Calculated properties

MgGaRhO4 (space group No. 91)
functional: r2SCAN shifted to the HSE06 gap
n(0): 2.11
electronic dielectric constant: 4.44
index of refraction at 589 nm: 2.17
zero-frequency electronic birefringence Δn(0): 0.010
birefringence at a wavelength of 589 nm: 0.015
Abbe value: 22

Y2RhPd (space group No. 225)
functional: r2SCAN
bulk modulus K: 106 GPa